With PBEsol (partly with r²SCAN force constants) + T-matrix and Boltzmann transport, we obtain for a substitutional arsenic impurity at the oxygen site in alpha-gallium(III) oxide (R$\bar{3}$c, #167) (charge +5, As relaxed off the site, like an interstitial beside a vacancy, no free-carrier scattering, 1e20 defects/cm³) (remark: the same calculation in r2SCAN missed its lab check on dopants that give free carriers) a mean rate of pure mass-difference scattering of phonons by defects at 1.5 THz of 0.20 ns⁻¹, a mean rate of pure mass-difference scattering of phonons by defects at 2 THz of 0.71 ns⁻¹, a mean rate of pure mass-difference scattering of phonons by defects at 3 THz of 5.1 ns⁻¹, a mean rate of pure mass-difference scattering of phonons by defects at 4 THz of 11 ns⁻¹, a mean rate of pure mass-difference scattering of phonons by defects at 6 THz of 15 ns⁻¹ and a mean rate of pure mass-difference scattering of phonons by defects at 8 THz of 20 ns⁻¹.